DFT results

Within PET-OMAD-S (machine-learned potential), tetragonal IrSr2H5 (space group I4mm, No. 107) (+2.4% uniaxial strain along [001]) is found to have a lowest zone-center optical phonon frequency (negative if imaginary) of 113.5 cm^-1.
NbNiCo4 (space group F-43m) (on the lattice of NbRhCo4) was studied in PBEsol, where its lowest zone-center optical phonon frequency (negative if imaginary) equals 80.18 cm^-1.
hexagonal PbNb2C (space group P6_3/mmc, No. 194) (on the lattice of Nb2GaC) was studied in HSE06, where its lowest zone-center optical phonon frequency (negative if imaginary) equals 67.48 cm^-1.
Within HSEsol, orthorhombic Al2PtRh (space group Cmmm, No. 65) is found to have a lowest zone-center optical phonon frequency (negative if imaginary) of 16.37 cm^-1.